DFT results

We ran HSE06 ΔSCF on r²SCAN+rVV10 geometries on a Si atom (in C8H23N2Si; bonded to 2 H and 2 N, and to O of the surface) of reacted SiH2(NEt2)2 (turned into C8H23N2Si (with H from the slab, on Ga and O)) on amorphous InGaZnO4 surface with OH at an areal density of 6.9 nm⁻² (0.43 nm⁻² coverage) (remark: its lab check passed, but had no case like this; one small patch, and a learned potential made the glass; the surface is metastable, as it has a lower form; other products may be lower) and found that its core-level Si 2p3/2 binding energy (from the vacuum level of the adsorbate-free surface, calibrated to one measured line) is 106.20 eV.